Calculated properties

Within RPBE//r2SCAN+rVV10, the reaction GeCl2(g) + Cl* → GeCl3* (insertion in a surface bond) at a surface Si atom on Si(110):Cl (surface supercell of 1.25 nm²) (remark: not checked against measurements; includes the strain of a crowded layer) is found to have an adsorption energy before reaction (negative if bound) of 0.19 eV and a reaction energy (from the separated reactants to the product) of 1.25 eV. Within HSE06-D3(BJ)//r2SCAN+rVV10, the reaction O-SiH2(NHtBu)* + NH3 → O-SiH2(NH2)* + tBuNH2 (co-reactant's ligand exchange; following O-H* + SiH2(NHtBu)2 → O-SiH2(NHtBu)* + tBuNH2; the grafted Si is bonded to one O of the surface) on low-cristobalite SiO₂(101) with 4.9 single silanol groups per square nanometre (surface supercell of 1.63 nm²) (remark: not checked against measurements) is found to have an adsorption energy before reaction (negative if bound) of -0.68 eV, a reaction energy (from the separated reactants to the separated products) of 0.45 eV and a reaction energy (from the separated reactants to the separated products, at the best site found) of 0.17 eV.